DFT (r2SCAN) gives the (010) face of Al3 O1 Y6 (Cmc21) a surface energy of 1.08 J m⁻².
DFT (r2SCAN) gives the (110) face of skutterudite iridium triarsenide a surface energy of 1.42 J m⁻².
r2SCAN+rVV10 predicts that the (100) face of indium antimonide (P4/nmm) has a surface energy of 0.44 J m⁻².
r2SCAN+U gives the (111) face of wolframite-type magnesium molybdate (P2/c) a surface energy of 0.80 J m⁻².
DFT (r2SCAN) predicts that the (111) surface of antiperovskite Mn3InN (Pm-3m) has a surface energy of 1.22 J m⁻².
DFT (r2SCAN) predicts that the (110) face of L21 Co2VAl has a surface energy of 2.68 J m⁻².
DFT (r2SCAN) gives the (100) face of eta-phase (Nb3Ni2Si) (spin-unpolarized) a surface energy of 2.71 J m⁻².
DFT (r2SCAN) gives the (10-1) surface of YAsO3 (P21/m) a surface energy of 0.36 J m⁻².
r2SCAN+rVV10 gives the (114) face of Gd2 Sb1 (I4/mmm) a surface energy of 1.06 J m⁻².
DFT (r2SCAN) gives the (001) face of As2 Cu1 Ga3 Te2 (P-4m2) a surface energy of 0.41 J m⁻².
DFT (r2SCAN) predicts that the (100) face of Ba1 Cd11 (I41/amd) has a surface energy of 0.72 J m⁻².
DFT (r2SCAN) predicts that the (013) face of Ba1 O5 Rh1 Sr2 (Immm) has a surface energy of 1.10 J m⁻².
DFT (r2SCAN) predicts that the (21-31) face of Pd3 Zr7 (P63mc) has a surface energy of 1.71 J m⁻².
r2SCAN+rVV10 predicts that the (001) surface of Zr3PtC (Cmcm) has a surface energy of 2.36 J m⁻².
DFT (r2SCAN) predicts that the (001) face of Mg3 Pb1 Te16 Zn12 (I-4m2) has a surface energy of 0.38 J m⁻².
DFT (r2SCAN) predicts that the (100) face of Ag3 Au7 (C2/m) has a surface energy of 1.04 J m⁻².